DFT results

Formula	System	Theory	Remark	Activation barrier from the adsorbed reactant [eV]
the reaction Mo(acac)3* → Mo(acac)2* + acac* on Mo(110) precovered with 8.0 CO per nm²	1.75 nm² cell, acac: acetylacetonate	RPBE//rev-vdW-DF2	a lower path may have been missed; the reactant is unbound in this method, so this means little	0.65
the reaction HCOOH* → CHOH* + O* on Ru(0001) precovered with 1.3 dmpd per nm²	1.59 nm² cell, dmpd: 2,4-dimethylpentadienyl	optB88-vdW//rev-vdW-DF2	the same calculation in rev-vdW-DF2 missed its lab check on clean surfaces' barriers	0.68
CHOH(ads) → HCO(ads) + H(ads) on the Rh(100) surface	-	rev-vdW-DF2	this method missed its lab check; further bonds break past the saddle	0.53